First-principles data

- BaBe2N2 (space group I4/mcm), (001) surface: r2SCAN E$_{surf}$ 0.8 J/m²
- Li$_4$Ag$_{11}$Al (space group I4/mmm, #139), (110) facet: r2SCAN E$_{surf}$ 1.0 J/m²
- Sr$_3$Ni$_4$Ir$_2$As$_6$ (space group Immm, #71), (011) facet, no spin: r2SCAN E$_{surf}$ 0.5 J/m²
- kesterite Cu$_2$ZnSiS$_4$ (space group I$\bar{4}$, #82), (102) facet: r2SCAN (remark: may be polar) E$_{surf}$ 0.7 J/m²
- Na2Sr4CuZn3AlSi5 (space group R3m), (0001) surface: r²SCAN+rVV10 E$_{surf}$ 0.2 J/m²
- GdGa$_{18}$B$_5$N$_{24}$ (space group P1, #1), (120) facet: r2SCAN E$_{surf}$ 1.6 J/m²
- Ti$_8$Ta$_{17}$W$_7$ (space group Fm$\bar{3}$m, #225), (311) facet: r2SCAN E$_{surf}$ 2.8 J/m²
- V3Mn5Si16 (space group P21/m), (102) surface: r2SCAN E$_{surf}$ 1.7 J/m²
- NiRhAs (space group P4/nmm, #129), (112) facet, no spin: r²SCAN+rVV10 E$_{surf}$ 1.9 J/m²
- NaNbS$_6$ (space group Cc, #9), (100) facet: r²SCAN+rVV10 E$_{surf}$ 0.3 J/m²
- ordered In$_{0.5}$Ga$_{0.5}$Te (space group P6$_3$mc, #186), (10$\bar{1}$7) facet: r2SCAN (remark: may be polar) E$_{surf}$ 0.4 J/m²
- ScTiGa4 (space group I-4m2), (114) surface: r2SCAN E$_{surf}$ 1.3 J/m²
- Zr9Sn3C8 (space group R-3m), (0001) surface: r2SCAN E$_{surf}$ 0.9 J/m²
- Ca$_2$ThO$_3$ (space group P6$_3$/mmc, #194), (10$\bar{1}$1) facet: r2SCAN E$_{surf}$ 1.0 J/m²
- LiNdTi2O6 (space group Pmc21), (001) surface: r2SCAN E$_{surf}$ 1.2 J/m²
- Nb$_{10}$ZnAl$_4$ (space group P2/m, #10), (111) facet: r2SCAN E$_{surf}$ 2.4 J/m²